Computed values

wurtzite AlN (space group P63mc), B on Al's site next to a vacancy of Al, charge -1, spin 1, about C1 symmetry, nucleus: N with 1 B at 1.59 Å and 2 Al at 1.94 to 1.95 Å, with the most spin by r2SCAN on HSE06 geometries => quadrupole coupling eQVzz/h of ¹⁴N 4.31 MHz, net spin on the atom (in its Voronoi cell) 0.783 electrons
hexagonal gallium nitride, As_N-Mn_Ga, charge 0, spin 2, about C3v symmetry, nucleus: N with 4 Ga at 1.99 to 2.01 Å, 2.54 Å from the atom with the most spin by r2SCAN on HSE06 geometries => quadrupole coupling eQVzz/h of ¹⁴N 0.54 MHz, net spin on the atom (in its Voronoi cell) 0.019 electrons
h-BN (space group P63/mmc), Mg on B's site next to a vacancy of N, at the measured lattice, charge -1, spin 1/2, about Cs symmetry, nucleus: N with 3 B at 1.47 Å and 1 Mg at 2.34 Å, 4.09 Å from the atom with the most spin by r2SCAN on HSE06 geometries => quadrupole coupling eQVzz/h of ¹⁴N 0.15 MHz, net spin on the atom (in its Voronoi cell) 0.010 electrons